{"formula": "Ti grain boundary diffusion along the Σ9 (221)[1-10] symmetric tilt boundary in fcc Rh", "xc": "RPBE", "remark": "the same calculation in r2SCAN missed its lab check", "E_a along [1-10], with any defect formation energy included [eV]": 2.05, "E_a along [11-4], with any defect formation energy included [eV]": 2.37, "activation energy in the easiest direction minus the bulk value [eV]": -1.41, "Q_gb,min − Q_bulk + E_seg [eV]": -1.57}
{"formula": "diffusion of Mg along the coincidence interface between Ir(111) and Ti-terminated TiN(111)", "case": "16:13 lattice match, 13.9° rotation, strains of 0.8% and 0.8% in TiN", "xc": "GGA-PBEsol", "remark": "the same calculation in r2SCAN missed its lab check; an idealized interface; metastable, as the host can rebuild around the defect", "E_a along [-101], with any defect formation energy included [eV]": 4.15, "E_a along [1-21], with any defect formation energy included [eV]": 4.15, "activation energy in the easiest direction minus the bulk value [eV]": -0.44, "Q_gb,min − Q_bulk + E_seg [eV]": -0.58}
{"formula": "H interface diffusion at the Mo(110) ∥ Ru(0001) CSL interface", "case": "coincidence lattice with 15:16 surface cells, θ = 24.7°, ε(Ru) = 3%, 0.9%", "xc": "r2SCAN meta-GGA", "remark": "this method missed its lab check; an idealized interface", "E_a along [-111], with any defect formation energy included [eV]": 0.48, "E_a along [1-12], with any defect formation energy included [eV]": 0.48, "activation energy in the easiest direction minus the bulk value [eV]": 0.31, "Q_gb,min − Q_bulk + E_seg [eV]": -0.19}
{"formula": "Ga migration in bulk Ru", "xc": "r2SCAN meta-GGA", "remark": "this method missed its lab check", "overall diffusion activation energy (migration plus any defect formation) [eV]": 4.66}
{"formula": "Al diffusion along the coincidence interface of Cu(111) with Ru(0001)", "case": "matched at 13:12 surface cells, rotated by 16.1°, Ru strained by -2.7% and -2.7%", "xc": "RPBE", "remark": "the same calculation in r2SCAN missed its lab check; an idealized interface", "E_a along [-101], with any defect formation energy included [eV]": 1.44, "E_a along [1-21], with any defect formation energy included [eV]": 1.44, "activation energy in the easiest direction minus the bulk value [eV]": -0.20, "Q_gb,min − Q_bulk + E_seg [eV]": -0.56}
{"formula": "in-plane diffusion of N in the Σ = 7 (321)[-111] symmetric tilt grain boundary of Ir (fcc)", "xc": "r2SCAN meta-GGA", "remark": "this method missed its lab check", "E_a along [-111], with any defect formation energy included [eV]": 1.05, "E_a along [1-45], with any defect formation energy included [eV]": 1.26, "activation energy in the easiest direction minus the bulk value [eV]": -1.21, "Q_gb,min − Q_bulk + E_seg [eV]": -2.29}
{"formula": "bulk diffusion of Ga in fcc Cu", "xc": "r2SCAN meta-GGA", "remark": "this method missed its lab check", "overall diffusion activation energy (migration plus any defect formation) [eV]": 1.87}
{"formula": "S migration in bulk Mo", "xc": "r2SCAN meta-GGA", "remark": "this method missed its lab check", "overall diffusion activation energy (migration plus any defect formation) [eV]": 2.89}
{"formula": "H diffusion along the coincidence interface of Rh(111) with N-terminated wurtzite AlN(000-1)", "case": "matched at 4:3 surface cells, rotated by 30°, AlN strained by -0.1% and -0.1%", "xc": "GGA-PBEsol", "remark": "the same calculation in r2SCAN missed its lab check; an idealized interface", "E_a along [-101], with any defect formation energy included [eV]": 0.30, "E_a along [1-21], with any defect formation energy included [eV]": 0.30, "activation energy in the easiest direction minus the bulk value [eV]": -0.18, "Q_gb,min − Q_bulk + E_seg [eV]": -0.12}
{"formula": "diffusion of As along the coincidence interface between Rh(111) and Ti-terminated TiN(111)", "case": "16:13 lattice match, 13.9° rotation, strains of -0.4% and -0.4% in TiN", "xc": "r2SCAN meta-GGA", "remark": "this method missed its lab check; an idealized interface", "E_a along [-101], with any defect formation energy included [eV]": 2.71, "E_a along [1-21], with any defect formation energy included [eV]": 2.71, "activation energy in the easiest direction minus the bulk value [eV]": -0.03, "Q_gb,min − Q_bulk + E_seg [eV]": -0.23}
{"formula": "Zn diffusion along the coincidence interface of Cu(111) with bcc Ta(110)", "case": "coincidence lattice with 14:10 surface cells, θ = 10.2°, ε(Ta) = 3.1%, -2.7%", "xc": "GGA-PBEsol", "remark": "the same calculation in r2SCAN missed its lab check; an idealized interface", "E_a along [-101], with any defect formation energy included [eV]": 1.77, "E_a along [1-21], with any defect formation energy included [eV]": 1.77, "activation energy in the easiest direction minus the bulk value [eV]": -0.24, "Q_gb,min − Q_bulk + E_seg [eV]": -0.30}
{"formula": "Se diffusion along the Rh(111)/Al-terminated α-Al₂O₃(0001) coincidence interface", "case": "3:1 lattice match, 30° rotation, strains of -2.2% and -2.2% in Al₂O₃", "xc": "GGA-PBEsol", "remark": "the same calculation in r2SCAN missed its lab check; an idealized interface; the cell's two interfaces act on each other across the thin layer", "E_a along [-101], with any defect formation energy included [eV]": 1.98, "E_a along [1-21], with any defect formation energy included [eV]": 1.98, "activation energy in the easiest direction minus the bulk value [eV]": -1.04, "Q_gb,min − Q_bulk + E_seg [eV]": -1.99}
{"formula": "H diffusion along the coincidence interface of Ru(0001) with N-terminated WC-type TaN(0001)", "case": "16:13 lattice match, 13.9° rotation, strains of 2.2% and 2.2% in TaN", "xc": "r2SCAN meta-GGA", "remark": "this method missed its lab check; an idealized interface", "E_a along [2-1-10], with any defect formation energy included [eV]": 0.67, "E_a along [01-10], with any defect formation energy included [eV]": 0.67, "activation energy in the easiest direction minus the bulk value [eV]": 0.15, "Q_gb,min − Q_bulk + E_seg [eV]": 0.19}